Relaxed structures from a DFT study of Cu at the Σ11 (113)[1-10] symmetric tilt grain boundary in bcc Mo

They can include metastable forms and reference structures, such as a clean host or a free molecule. Learned potentials proposed many of the starting structures, and made any amorphous part.

A periodic cell (CuMo167), relaxed in r2SCAN with the first 24 atoms held:
168
Lattice="6.6838 7.3892 0 -6.6838 7.3892 0 0 0 27.1508" pbc="T T T"
Mo -1.114 4.393 0.204
Mo 3.342 4.393 0.204
Mo -5.57 7.175 0.159
Mo -1.114 7.175 0.159
Mo 3.342 7.175 0.159
Mo 1.114 11.782 0.204
Mo -1.114 1.754 0.411
Mo -3.342 9.143 0.411
Mo 1.114 9.143 0.411
Mo -3.342 6.43 1.465
Mo 1.114 6.43 1.465
Mo 5.57 6.43 1.465
Mo -3.342 3.718 1.669
Mo 1.114 3.717 1.669
Mo -1.114 11.107 1.669
Mo -5.57 8.432 25.178
Mo -1.114 8.432 25.178
Mo 3.342 8.432 25.178
Mo 1.114 3.627 25.896
Mo -1.114 11.016 25.896
Mo 3.342 11.016 25.896
Mo -3.342 6.364 26.037
Mo 1.114 6.364 26.037
Mo 5.57 6.364 26.037
Mo -5.57 8.524 2.291
Mo -1.115 8.524 2.291
Mo 3.342 8.525 2.288
Mo -1.115 5.727 2.758
Mo 3.341 5.727 2.76
Mo 1.113 13.117 2.758
Mo -1.115 3.088 3.095
Mo -3.342 10.476 3.096
Mo 1.112 10.477 3.094
Mo -3.342 7.805 3.668
Mo 1.113 7.807 3.661
Mo 5.571 7.807 3.662
Mo -3.343 5.066 4.155
Mo 1.114 5.063 4.157
Mo -1.115 12.453 4.157
Mo 1.116 2.425 4.583
Mo -1.115 9.814 4.583
Mo 3.343 9.815 4.581
Mo -5.57 7.11 5.087
Mo -1.113 7.11 5.088
Mo 3.342 7.112 5.082
Mo -1.113 4.428 5.561
Mo 3.342 4.425 5.565
Mo 1.113 11.817 5.561
Mo -1.113 1.762 6.008
Mo -3.342 9.151 6.012
Mo 1.114 9.151 6.008
Mo -3.341 6.457 6.506
Mo 1.115 6.457 6.495
Mo 5.572 6.457 6.494
Mo -3.341 3.773 6.983
Mo 1.115 3.766 6.987
Mo -1.113 11.155 6.987
Mo -5.567 8.473 7.466
Mo -1.114 8.473 7.465
Mo 3.343 8.473 7.456
Mo 3.344 5.775 7.945
Mo -1.117 5.778 7.957
Mo 1.119 13.168 7.957
Mo -1.115 3.113 8.399
Mo -3.34 10.49 8.423
Mo 1.119 10.502 8.4
Mo -3.34 7.827 8.877
Mo 1.11 7.825 8.86
Mo 5.578 7.825 8.86
Mo -3.341 5.115 9.385
Mo 1.115 5.105 9.371
Mo -1.113 12.493 9.371
Mo 1.119 2.475 9.832
Mo -1.114 9.864 9.833
Mo 3.344 9.881 9.809
Mo -5.557 7.109 10.291
Mo -1.123 7.11 10.29
Mo 3.344 7.117 10.261
Mo 3.345 4.439 10.896
Mo -1.103 4.456 10.908
Mo 1.108 11.846 10.906
Mo -1.119 1.814 11.185
Mo 1.125 9.202 11.185
Mo -3.34 9.164 11.256
Mo 1.136 6.386 11.604
Mo 5.553 6.385 11.603
Mo -3.341 6.4 11.673
Mo -3.339 3.831 12.319
Mo 1.112 3.812 12.337
Mo -1.107 11.199 12.336
Mo -5.592 8.466 12.488
Mo -1.088 8.461 12.487
Mo 3.344 8.471 12.459
Mo 1.132 7.669 13.725
Mo 5.557 7.669 13.725
Cu -3.34 7.811 13.725
Mo -1.123 3.041 13.782
Mo 1.126 10.43 13.782
Mo -3.34 10.469 13.778
Mo 3.344 5.67 14.016
Mo -1.216 5.741 14.088
Mo 1.22 13.129 14.081
Mo -5.569 8.335 15.017
Mo -1.11 8.334 15.016
Mo 3.345 8.369 15.045
Mo 1.113 3.683 15.236
Mo -1.108 11.073 15.237
Mo 3.343 11.064 15.248
Mo -3.34 6.27 15.732
Mo 1.117 6.263 15.837
Mo 5.571 6.263 15.838
Mo -1.117 1.678 16.336
Mo -3.34 9.035 16.267
Mo 1.122 9.067 16.336
Mo -1.114 4.324 16.648
Mo 1.117 11.713 16.649
Mo 3.344 4.311 16.668
Mo -5.562 6.986 17.216
Mo -1.119 6.986 17.216
Mo 3.343 6.986 17.227
Mo 1.115 2.338 17.703
Mo -1.11 9.727 17.702
Mo 3.345 9.737 17.729
Mo -3.341 4.98 18.144
Mo 1.116 4.981 18.142
Mo -1.114 12.37 18.143
Mo -3.34 7.686 18.618
Mo 1.11 7.684 18.639
Mo 5.576 7.685 18.639
Mo -1.114 2.983 19.126
Mo -3.34 10.366 19.099
Mo 1.116 10.373 19.125
Mo -1.115 5.653 19.559
Mo 3.343 5.652 19.567
Mo 1.117 13.043 19.56
Mo -5.567 8.347 20.054
Mo -1.115 8.347 20.054
Mo 3.343 8.345 20.061
Mo 1.117 3.647 20.535
Mo -1.115 11.036 20.536
Mo 3.343 11.042 20.546
Mo -3.342 6.331 21.012
Mo 1.112 6.332 21.017
Mo 5.572 6.332 21.016
Mo -1.112 1.643 21.502
Mo -3.341 9.03 21.5
Mo 1.114 9.032 21.502
Mo -1.113 4.311 21.964
Mo 3.342 4.309 21.958
Mo 1.113 11.701 21.963
Mo -5.57 6.986 22.418
Mo -1.113 6.985 22.417
Mo 3.343 6.987 22.422
Mo 1.116 2.315 22.934
Mo -1.115 9.704 22.934
Mo 3.342 9.706 22.936
Mo -3.343 4.945 23.378
Mo 1.114 4.941 23.377
Mo -1.115 12.33 23.378
Mo -3.342 7.696 23.823
Mo 1.113 7.697 23.828
Mo 5.571 7.696 23.828
Mo -1.114 2.978 24.463
Mo -3.342 10.366 24.463
Mo 1.113 10.367 24.463
Mo -1.113 5.623 24.764
Mo 3.343 5.622 24.763
Mo 1.115 13.012 24.763

A periodic cell (CuMo167), relaxed in r2SCAN with the first 24 atoms held:
168
Lattice="6.6838 7.3892 0 -6.6838 7.3892 0 0 0 27.1508" pbc="T T T"
Mo -1.114 4.393 0.204
Mo 3.342 4.393 0.204
Mo -5.57 7.175 0.159
Mo -1.114 7.175 0.159
Mo 3.342 7.175 0.159
Mo 1.114 11.782 0.204
Mo -1.114 1.754 0.411
Mo -3.342 9.143 0.411
Mo 1.114 9.143 0.411
Mo -3.342 6.43 1.465
Mo 1.114 6.43 1.465
Mo 5.57 6.43 1.465
Mo -3.342 3.718 1.669
Mo 1.114 3.717 1.669
Mo -1.114 11.107 1.669
Mo -5.57 8.432 25.178
Mo -1.114 8.432 25.178
Mo 3.342 8.432 25.178
Mo 1.114 3.627 25.896
Mo -1.114 11.016 25.896
Mo 3.342 11.016 25.896
Mo -3.342 6.364 26.037
Mo 1.114 6.364 26.037
Mo 5.57 6.364 26.037
Mo -5.57 8.521 2.291
Mo -1.114 8.522 2.29
Mo 3.342 8.522 2.29
Mo -1.116 5.724 2.756
Mo 3.341 5.725 2.757
Mo 1.113 13.114 2.758
Mo -1.115 3.083 3.094
Mo -3.343 10.473 3.094
Mo 1.113 10.473 3.094
Mo -3.342 7.802 3.665
Mo 1.114 7.802 3.663
Mo 5.57 7.802 3.665
Mo -3.343 5.06 4.157
Mo 1.113 5.058 4.156
Mo -1.115 12.449 4.156
Mo 1.115 2.419 4.583
Mo -1.114 9.81 4.58
Mo 3.343 9.81 4.58
Mo -5.57 7.106 5.088
Mo -1.114 7.106 5.084
Mo 3.343 7.106 5.084
Mo -1.113 4.42 5.561
Mo 3.341 4.421 5.561
Mo 1.114 11.812 5.562
Mo -1.112 1.754 6.011
Mo -3.343 9.144 6.011
Mo 1.115 9.146 6.007
Mo -3.342 6.449 6.498
Mo 5.573 6.449 6.498
Mo 1.115 6.45 6.495
Mo -3.341 3.761 6.985
Mo 1.115 3.758 6.985
Mo -1.113 11.15 6.984
Mo -5.569 8.462 7.469
Mo -1.116 8.466 7.457
Mo 3.346 8.466 7.457
Mo -1.114 5.767 7.946
Mo 3.345 5.767 7.947
Mo 1.115 13.156 7.953
Mo -1.11 3.099 8.406
Mo -3.341 10.488 8.406
Mo 1.116 10.49 8.399
Mo -3.347 7.812 8.872
Mo 1.115 7.819 8.856
Mo 5.578 7.812 8.872
Mo -3.344 5.098 9.378
Mo 1.116 5.098 9.371
Mo -1.11 12.488 9.378
Mo 1.116 2.467 9.834
Mo -1.115 9.857 9.819
Mo 3.348 9.857 9.819
Mo -5.568 7.105 10.307
Mo -1.117 7.108 10.264
Mo 3.349 7.109 10.264
Mo -1.111 4.442 10.895
Mo 3.344 4.442 10.896
Mo 1.117 11.83 10.894
Mo -1.091 1.792 11.216
Mo -3.359 9.181 11.215
Mo 1.116 9.183 11.196
Mo -3.341 6.384 11.649
Mo 1.117 6.383 11.604
Mo 5.573 6.385 11.65
Mo -3.341 3.794 12.319
Mo 1.116 3.825 12.326
Mo -1.11 11.183 12.318
Mo -1.131 8.437 12.468
Mo 3.364 8.439 12.469
Mo -5.568 8.487 12.554
Mo 1.118 7.646 13.729
Mo -1.133 3.046 13.785
Mo -3.379 7.654 13.769
Mo 5.614 7.654 13.77
Mo -3.32 10.432 13.785
Mo 1.116 10.425 13.763
Mo 1.115 13.101 13.834
Mo -1.153 5.679 13.969
Mo 3.384 5.679 13.964
Mo -1.094 8.375 15.041
Mo 3.329 8.375 15.042
Cu -5.566 8.306 15.14
Mo 1.118 3.683 15.223
Mo -1.097 11.087 15.236
Mo 3.33 11.086 15.238
Mo 1.116 6.247 15.827
Mo -3.36 6.28 15.87
Mo 5.592 6.281 15.871
Mo -1.138 1.673 16.303
Mo -3.312 9.063 16.303
Mo 1.116 9.069 16.342
Mo -1.115 4.314 16.649
Mo 3.347 4.315 16.649
Mo 1.116 11.704 16.66
Mo -1.107 6.976 17.221
Mo 3.339 6.976 17.222
Mo -5.567 6.963 17.281
Mo 1.117 2.3 17.631
Mo -1.108 9.731 17.726
Mo 3.341 9.731 17.727
Mo -3.328 4.976 18.145
Mo 1.115 4.973 18.134
Mo -1.126 12.366 18.145
Mo -3.344 7.687 18.645
Mo 1.115 7.675 18.64
Mo 5.574 7.687 18.645
Mo -1.108 2.975 19.114
Mo -3.345 10.365 19.114
Mo 1.116 10.373 19.134
Mo -1.111 5.642 19.565
Mo 3.341 5.642 19.565
Mo 1.115 13.037 19.57
Mo -5.569 8.35 20.064
Mo -1.115 8.338 20.052
Mo 3.345 8.338 20.053
Mo 1.115 3.632 20.514
Mo -1.112 11.034 20.545
Mo 3.342 11.034 20.545
Mo -3.342 6.327 21.017
Mo 1.115 6.328 21.019
Mo 5.571 6.328 21.017
Mo -1.112 1.64 21.505
Mo -3.341 9.03 21.505
Mo 1.115 9.024 21.506
Mo -1.113 4.305 21.96
Mo 3.341 4.305 21.96
Mo 1.114 11.696 21.974
Mo -5.569 6.982 22.417
Mo -1.113 6.981 22.42
Mo 3.342 6.981 22.421
Mo 1.114 2.314 22.936
Mo -1.116 9.699 22.933
Mo 3.345 9.699 22.933
Mo -3.341 4.937 23.382
Mo 1.114 4.935 23.373
Mo -1.116 12.326 23.382
Mo -3.343 7.693 23.826
Mo 1.114 7.695 23.829
Mo 5.57 7.692 23.826
Mo -1.115 2.974 24.468
Mo -3.343 10.364 24.468
Mo 1.114 10.364 24.463
Mo -1.112 5.622 24.763
Mo 3.341 5.622 24.763
Mo 1.114 13.011 24.77

A periodic cell (CuMo168), relaxed in r2SCAN with the first 24 atoms held:
169
Lattice="6.6838 7.3892 0 -6.6838 7.3892 0 0 0 27.1508" pbc="T T T"
Mo -1.114 4.393 0.204
Mo 3.342 4.393 0.204
Mo -5.57 7.175 0.159
Mo -1.114 7.175 0.159
Mo 3.342 7.175 0.159
Mo 1.114 11.782 0.204
Mo -1.114 1.754 0.411
Mo -3.342 9.143 0.411
Mo 1.114 9.143 0.411
Mo -3.342 6.43 1.465
Mo 1.114 6.43 1.465
Mo 5.57 6.43 1.465
Mo -3.342 3.718 1.669
Mo 1.114 3.717 1.669
Mo -1.114 11.107 1.669
Mo -5.57 8.432 25.178
Mo -1.114 8.432 25.178
Mo 3.342 8.432 25.178
Mo 1.114 3.627 25.896
Mo -1.114 11.016 25.896
Mo 3.342 11.016 25.896
Mo -3.342 6.364 26.037
Mo 1.114 6.364 26.037
Mo 5.57 6.364 26.037
Mo -5.571 8.529 2.273
Mo -1.115 8.53 2.271
Mo 3.342 8.529 2.273
Mo -1.115 5.73 2.741
Mo 3.341 5.731 2.743
Mo 1.112 13.12 2.743
Mo -1.115 3.089 3.078
Mo -3.344 10.479 3.076
Mo 1.112 10.479 3.077
Mo -3.342 7.813 3.642
Mo 1.114 7.813 3.641
Mo 5.569 7.812 3.646
Mo -3.344 5.067 4.134
Mo 1.114 5.067 4.134
Mo -1.115 12.456 4.136
Mo 1.115 2.43 4.557
Mo -1.114 9.822 4.555
Mo 3.341 9.819 4.557
Mo -1.114 7.121 5.048
Mo -5.571 7.116 5.057
Mo 3.343 7.116 5.057
Mo -1.115 4.433 5.527
Mo 3.343 4.434 5.533
Mo 1.111 11.823 5.534
Mo -1.115 1.766 5.977
Mo -3.343 9.161 5.973
Mo 1.114 9.162 5.973
Mo -3.342 6.467 6.459
Mo 1.115 6.467 6.459
Mo 5.57 6.462 6.464
Mo -3.344 3.772 6.948
Mo 1.116 3.772 6.947
Mo -1.114 11.166 6.952
Mo -5.571 8.484 7.418
Mo -1.114 8.494 7.404
Mo 3.343 8.484 7.419
Mo -1.114 5.792 7.878
Mo 3.346 5.783 7.911
Mo 1.11 13.172 7.911
Mo -1.113 3.106 8.348
Mo -3.337 10.507 8.368
Mo 1.111 10.507 8.369
Mo -3.341 7.844 8.805
Mo 1.114 7.844 8.805
Mo 5.57 7.83 8.825
Mo -3.352 5.114 9.309
Mo 1.124 5.114 9.309
Mo -1.114 12.509 9.342
Mo 1.134 2.48 9.789
Mo -1.113 9.889 9.784
Mo 3.323 9.868 9.789
Mo -5.587 7.139 10.216
Mo 3.361 7.139 10.218
Mo -1.113 7.163 10.157
Mo -1.112 4.38 10.684
Mo 3.346 4.451 10.888
Mo 1.113 11.839 10.889
Mo -1.112 1.81 11.175
Mo -3.349 9.217 11.172
Mo 1.123 9.217 11.174
Mo -3.425 6.425 11.511
Mo 1.197 6.424 11.511
Mo 5.571 6.399 11.581
Mo -3.334 3.843 12.319
Mo 1.108 3.842 12.32
Mo -1.113 11.227 12.328
Mo -1.114 8.562 12.448
Cu -1.115 5.989 12.503
Mo -5.558 8.462 12.461
Mo 3.333 8.462 12.461
Mo -3.315 7.602 13.707
Mo 1.092 7.602 13.707
Mo 5.573 7.659 13.724
Mo -1.114 3.001 13.832
Mo -3.36 10.394 13.794
Mo 1.133 10.393 13.794
Mo 3.331 5.648 14.075
Mo 1.126 13.037 14.072
Mo -1.113 5.513 14.73
Mo -5.548 8.327 15.045
Mo 3.326 8.326 15.045
Mo -1.111 8.318 15.064
Mo 1.145 3.611 15.299
Mo -1.112 11.025 15.254
Mo 3.312 11.001 15.298
Mo 5.571 6.236 15.838
Mo -3.359 6.241 15.913
Mo 1.134 6.24 15.914
Mo -1.112 1.626 16.365
Mo -3.329 9.017 16.356
Mo 1.104 9.018 16.355
Mo 3.356 4.277 16.692
Mo 1.104 11.666 16.693
Mo -1.113 4.244 16.843
Mo -5.575 6.958 17.256
Mo -1.113 6.989 17.349
Mo 3.349 6.958 17.256
Mo 1.127 2.292 17.761
Mo -1.112 9.698 17.752
Mo 3.333 9.681 17.761
Mo -3.358 4.949 18.206
Mo 1.13 4.949 18.207
Mo -1.114 12.343 18.165
Mo 5.57 7.642 18.668
Mo -3.343 7.657 18.691
Mo 1.117 7.657 18.691
Mo -1.113 2.939 19.183
Mo -3.336 10.345 19.153
Mo 1.111 10.345 19.153
Mo -1.113 5.627 19.636
Mo 3.351 5.625 19.602
Mo 1.106 13.015 19.603
Mo -5.568 8.318 20.093
Mo -1.114 8.336 20.117
Mo 3.34 8.317 20.093
Mo 1.121 3.623 20.58
Mo -1.114 11.017 20.566
Mo 3.337 11.012 20.58
Mo 5.57 6.307 21.044
Mo -3.343 6.311 21.055
Mo 1.116 6.311 21.055
Mo -1.113 1.621 21.523
Mo -3.34 9.016 21.533
Mo 1.115 9.016 21.533
Mo -1.114 4.292 22.003
Mo 3.344 4.293 21.99
Mo 1.112 11.682 21.989
Mo -5.57 6.971 22.445
Mo 3.344 6.971 22.445
Mo -1.113 6.971 22.454
Mo 1.115 2.303 22.953
Mo -1.113 9.697 22.958
Mo 3.342 9.693 22.952
Mo -3.345 4.929 23.401
Mo 1.116 4.93 23.401
Mo -1.114 12.319 23.395
Mo -3.342 7.689 23.843
Mo 1.115 7.69 23.842
Mo 5.57 7.687 23.842
Mo -1.114 2.968 24.476
Mo -3.343 10.359 24.482
Mo 1.114 10.359 24.483
Mo -1.112 5.618 24.781
Mo 3.343 5.616 24.778
Mo 1.114 13.006 24.778

A periodic cell (CuMo167), relaxed in r2SCAN with the first 24 atoms held:
168
Lattice="6.6838 7.3892 0 -6.6838 7.3892 0 0 0 27.1508" pbc="T T T"
Mo -1.114 4.393 0.204
Mo 3.342 4.393 0.204
Mo -5.57 7.175 0.159
Mo -1.114 7.175 0.159
Mo 3.342 7.175 0.159
Mo 1.114 11.782 0.204
Mo -1.114 1.754 0.411
Mo -3.342 9.143 0.411
Mo 1.114 9.143 0.411
Mo -3.342 6.43 1.465
Mo 1.114 6.43 1.465
Mo 5.57 6.43 1.465
Mo -3.342 3.718 1.669
Mo 1.114 3.717 1.669
Mo -1.114 11.107 1.669
Mo -5.57 8.432 25.178
Mo -1.114 8.432 25.178
Mo 3.342 8.432 25.178
Mo 1.114 3.627 25.896
Mo -1.114 11.016 25.896
Mo 3.342 11.016 25.896
Mo -3.342 6.364 26.037
Mo 1.114 6.364 26.037
Mo 5.57 6.364 26.037
Mo -5.57 8.515 2.296
Mo -1.114 8.517 2.292
Mo 3.342 8.517 2.291
Mo -1.114 5.717 2.757
Mo 3.34 5.717 2.757
Mo 1.113 13.11 2.752
Mo -1.114 3.074 3.093
Mo -3.343 10.464 3.093
Mo 1.113 10.465 3.094
Mo -3.342 7.79 3.667
Mo 1.114 7.792 3.663
Mo 5.57 7.79 3.667
Mo -3.342 5.047 4.153
Mo 1.114 5.043 4.159
Mo -1.115 12.436 4.153
Mo 1.115 2.406 4.582
Mo -1.115 9.795 4.58
Mo 3.346 9.795 4.579
Mo -5.57 7.089 5.092
Mo -1.113 7.089 5.083
Mo 3.342 7.089 5.082
Mo 1.114 11.794 5.549
Mo -1.113 4.402 5.561
Mo 3.341 4.402 5.561
Mo -1.113 1.735 6.013
Mo -3.342 9.124 6.012
Mo 1.115 9.123 6.007
Mo -3.342 6.43 6.5
Mo 1.116 6.431 6.492
Mo 5.574 6.43 6.5
Mo -3.342 3.74 6.977
Mo 1.116 3.725 7.004
Mo -1.111 11.129 6.977
Mo -5.568 8.444 7.463
Mo -1.116 8.44 7.457
Mo 3.347 8.44 7.457
Mo -1.11 5.738 7.943
Mo 3.342 5.739 7.943
Mo 1.116 13.137 7.96
Mo -1.108 3.069 8.408
Mo -3.343 10.459 8.408
Mo 1.116 10.47 8.389
Mo -3.347 7.786 8.871
Mo 1.116 7.781 8.858
Mo 5.579 7.786 8.871
Mo -3.331 5.067 9.373
Mo 1.116 5.065 9.37
Mo -1.122 12.457 9.372
Mo -1.107 9.829 9.802
Mo 3.341 9.828 9.801
Mo 1.117 2.401 9.897
Mo -5.568 7.061 10.275
Mo -1.105 7.068 10.263
Mo 3.338 7.069 10.263
Mo -1.11 4.406 10.889
Mo 3.345 4.407 10.889
Mo 1.118 11.798 10.89
Mo -1.138 1.752 11.214
Mo -3.313 9.141 11.212
Mo 1.117 9.156 11.182
Mo -3.335 6.342 11.609
Mo 1.117 6.341 11.627
Mo 5.569 6.342 11.609
Mo -3.337 3.763 12.306
Mo 1.118 3.811 12.315
Mo -1.113 11.152 12.306
Cu -5.565 8.503 12.422
Mo -1.094 8.426 12.461
Mo 3.328 8.426 12.46
Mo -3.377 7.628 13.72
Mo 1.119 7.639 13.746
Mo 5.615 7.629 13.721
Mo -3.339 10.416 13.749
Mo -1.112 3.029 13.751
Mo 1.116 10.422 13.766
Mo 1.114 13.097 13.788
Mo -1.135 5.675 13.936
Mo 3.366 5.676 13.938
Mo -5.565 8.415 14.974
Mo -1.129 8.389 15.032
Mo 3.367 8.389 15.032
Mo -3.344 3.722 15.218
Mo 1.117 3.733 15.227
Mo -1.106 11.112 15.218
Mo -3.341 6.306 15.837
Mo 5.574 6.306 15.837
Mo 1.117 6.306 15.865
Mo -1.095 1.708 16.304
Mo -3.355 9.096 16.304
Mo 1.117 9.097 16.324
Mo -1.111 4.351 16.646
Mo 3.345 4.35 16.644
Mo 1.116 11.746 16.64
Mo -5.567 7.019 17.202
Mo -1.117 7.017 17.224
Mo 3.35 7.017 17.224
Mo 1.118 2.369 17.699
Mo -1.111 9.762 17.707
Mo 3.346 9.762 17.707
Mo -3.344 5.008 18.139
Mo 1.115 5.01 18.139
Mo -1.109 12.397 18.139
Mo -3.343 7.714 18.639
Mo 1.116 7.72 18.648
Mo 5.574 7.714 18.639
Mo -1.11 3.005 19.116
Mo -3.342 10.394 19.115
Mo 1.116 10.396 19.122
Mo -1.113 5.672 19.563
Mo 3.344 5.672 19.563
Mo 1.115 13.061 19.562
Mo -5.568 8.364 20.048
Mo -1.114 8.367 20.053
Mo 3.344 8.367 20.053
Mo 1.115 3.665 20.536
Mo -1.113 11.057 20.537
Mo 3.343 11.056 20.536
Mo -3.341 6.348 21.017
Mo 1.115 6.349 21.017
Mo 5.571 6.349 21.016
Mo -1.112 1.659 21.504
Mo -3.341 9.049 21.504
Mo 1.115 9.052 21.507
Mo -1.113 4.324 21.96
Mo 3.342 4.324 21.96
Mo 1.114 11.714 21.959
Mo -5.569 6.999 22.417
Mo -1.113 6.999 22.418
Mo 3.343 6.999 22.418
Mo 1.115 2.324 22.933
Mo -1.113 9.714 22.933
Mo 3.343 9.714 22.933
Mo 1.114 4.95 23.377
Mo -3.342 4.951 23.377
Mo -1.115 12.34 23.377
Mo -3.342 7.705 23.827
Mo 1.114 7.704 23.828
Mo 5.57 7.705 23.828
Mo -1.114 2.983 24.465
Mo -3.343 10.373 24.467
Mo 1.114 10.373 24.468
Mo -1.114 5.628 24.762
Mo 3.343 5.628 24.763
Mo 1.115 13.017 24.761

A periodic cell (CuMo168), relaxed in r2SCAN with the first 24 atoms held:
169
Lattice="6.6838 7.3892 0 -6.6838 7.3892 0 0 0 27.1508" pbc="T T T"
Mo -1.114 4.393 0.204
Mo 3.342 4.393 0.204
Mo -5.57 7.175 0.159
Mo -1.114 7.175 0.159
Mo 3.342 7.175 0.159
Mo 1.114 11.782 0.204
Mo -1.114 1.754 0.411
Mo -3.342 9.143 0.411
Mo 1.114 9.143 0.411
Mo -3.342 6.43 1.465
Mo 1.114 6.43 1.465
Mo 5.57 6.43 1.465
Mo -3.342 3.718 1.669
Mo 1.114 3.717 1.669
Mo -1.114 11.107 1.669
Mo -5.57 8.432 25.178
Mo -1.114 8.432 25.178
Mo 3.342 8.432 25.178
Mo 1.114 3.627 25.896
Mo -1.114 11.016 25.896
Mo 3.342 11.016 25.896
Mo -3.342 6.364 26.037
Mo 1.114 6.364 26.037
Mo 5.57 6.364 26.037
Mo -5.571 8.512 2.276
Mo -1.114 8.514 2.274
Mo 3.342 8.511 2.276
Mo -1.114 5.708 2.737
Mo 3.342 5.707 2.74
Mo 1.113 13.096 2.74
Mo -1.115 3.058 3.079
Mo -3.344 10.45 3.075
Mo 1.114 10.451 3.075
Mo -3.343 7.777 3.647
Mo 1.115 7.777 3.647
Mo 5.569 7.774 3.648
Mo -3.344 5.027 4.128
Mo 1.115 5.028 4.128
Mo -1.114 12.417 4.134
Mo -1.114 9.779 4.548
Mo 1.115 2.385 4.553
Mo 3.342 9.775 4.553
Mo -1.114 7.067 5.044
Mo -5.571 7.066 5.053
Mo 3.343 7.067 5.053
Mo -1.114 4.375 5.513
Mo 3.343 4.376 5.526
Mo 1.111 11.765 5.527
Mo -1.114 1.699 5.989
Mo -3.343 9.095 5.979
Mo 1.113 9.096 5.979
Mo -3.343 6.395 6.457
Mo 1.117 6.395 6.458
Mo 5.571 6.391 6.468
Mo 1.12 3.7 6.934
Mo -1.114 11.093 6.948
Mo 3.337 11.088 6.934
Mo -5.569 8.397 7.415
Mo -1.114 8.415 7.388
Mo 3.341 8.396 7.415
Mo -1.113 5.705 7.868
Mo 3.351 5.702 7.904
Mo 1.105 13.091 7.904
Mo -1.113 3.012 8.332
Mo -3.337 10.418 8.361
Mo 1.111 10.417 8.362
Mo -3.345 7.731 8.817
Mo 1.118 7.732 8.819
Mo 5.57 7.715 8.845
Mo -3.358 5.018 9.303
Mo 1.13 5.018 9.303
Mo -1.114 12.411 9.346
Mo 1.124 2.361 9.754
Mo -1.113 9.766 9.759
Mo 3.334 9.75 9.754
Mo -5.579 7.025 10.249
Mo 3.352 7.024 10.25
Mo -1.113 7.062 10.15
Mo -1.112 4.312 10.666
Mo 3.355 4.339 10.824
Mo 1.104 11.728 10.824
Mo -1.113 1.691 11.152
Mo -3.333 9.079 11.156
Mo 1.108 9.079 11.157
Mo -3.361 6.301 11.579
Mo 1.136 6.3 11.582
Mo 5.571 6.291 11.661
Mo 1.144 3.667 12.218
Mo 3.314 11.058 12.218
Mo -1.113 11.078 12.255
Mo -1.112 8.382 12.44
Mo -5.551 8.378 12.465
Mo 3.327 8.378 12.465
Mo -1.113 5.602 12.769
Mo 3.336 5.656 13.477
Mo 1.118 13.047 13.472
Mo -1.114 3.044 13.684
Mo -3.357 10.395 13.724
Mo 1.129 10.395 13.723
Mo -3.328 7.596 13.794
Mo 1.105 7.599 13.793
Mo 5.572 7.677 13.777
Cu -1.115 5.835 15.03
Mo -5.56 8.431 15.055
Mo 3.338 8.433 15.056
Mo -1.113 8.457 15.058
Mo -3.34 3.795 15.2
Mo 1.114 3.794 15.201
Mo -1.113 11.159 15.185
Mo 5.571 6.345 15.906
Mo -3.424 6.371 15.988
Mo 1.197 6.371 15.988
Mo -1.113 1.752 16.344
Mo -3.344 9.155 16.339
Mo 1.118 9.154 16.338
Mo 3.351 4.386 16.626
Mo 1.109 11.776 16.625
Mo -1.112 4.3 16.866
Mo -5.587 7.069 17.282
Mo -1.113 7.088 17.348
Mo 3.362 7.068 17.28
Mo 1.14 2.408 17.735
Mo -1.112 9.814 17.727
Mo 3.32 9.797 17.735
Mo -3.355 5.043 18.204
Mo 1.128 5.043 18.204
Mo -1.113 12.437 18.163
Mo -3.34 7.766 18.708
Mo 1.114 7.766 18.709
Mo 5.571 7.751 18.686
Mo -3.335 10.43 19.147
Mo 1.11 10.43 19.147
Mo -1.113 3.027 19.176
Mo -1.113 5.71 19.635
Mo 3.348 5.702 19.592
Mo 1.109 13.091 19.593
Mo -5.569 8.4 20.089
Mo -1.113 8.411 20.104
Mo 3.343 8.399 20.089
Mo 1.119 3.692 20.571
Mo -1.113 11.085 20.561
Mo 3.339 11.081 20.571
Mo 5.57 6.373 21.046
Mo -3.343 6.378 21.054
Mo 1.116 6.378 21.054
Mo -1.113 1.683 21.538
Mo -3.341 9.079 21.541
Mo 1.115 9.079 21.541
Mo -1.114 4.345 21.991
Mo 3.345 4.346 21.983
Mo 1.111 11.735 21.983
Mo -5.571 7.015 22.44
Mo 3.344 7.015 22.44
Mo -1.113 7.021 22.451
Mo 1.117 2.344 22.953
Mo -1.114 9.735 22.955
Mo 3.341 9.733 22.952
Mo -3.345 4.963 23.398
Mo 1.115 4.964 23.398
Mo -1.115 12.352 23.395
Mo -3.342 7.722 23.848
Mo 1.115 7.722 23.848
Mo 5.57 7.719 23.843
Mo -1.114 2.993 24.483
Mo -3.342 10.383 24.484
Mo 1.114 10.383 24.484
Mo -1.113 5.635 24.777
Mo 3.343 5.636 24.774
Mo 1.114 13.025 24.774
